Simulation summary

formula, space group, system, theory, remark, result
Ag2Al4IrPt, P4mm, -, SevenNet-l3i5 (machine-learned potential), without LO-TO splitting, ω_max(Γ) 385 1/cm
Ir3Fe, Cmcm, "+2% biaxial strain in the (001) plane, other dimensions held", PET-OMat-S (machine-learned potential), -, strain energy per atom 18.60 meV/atom; mean biaxial stress (tension positive) 10.45 GPa
Bi2Pb2S5, P-3m1, ordered P-3m1 structure with 0% unlike-atom pairs, PET-OMAD-S (machine-learned potential), doubtful: it includes the strain energy of another functional's geometry, ΔHf -0.32 eV/atom
AsPt2Sr, I-42d, -, DFT-LDA, -, density of electronic states g(E) within roughly 0.2 eV on either side of the Fermi level 0.310 states/eV per atom
BrCa2H3, P-3m1, -, HSE06 hybrid DFT, -, calculated band gap 2.56 eV
In4AlP4Sb, R3m, -0.5% uniaxial strain along [0001], r2SCAN meta-GGA, -, mean strain normal to the load axis 0.127 %
Rb4HfSe4, I-42m, -, r2SCAN meta-GGA, -, ΔHf -1.43 eV/atom
FeHfMnNb, F-43m, -, PET-OMat-S (machine-learned potential), -, lowest zone-centre optic mode frequency (negative when imaginary) 190.0 1/cm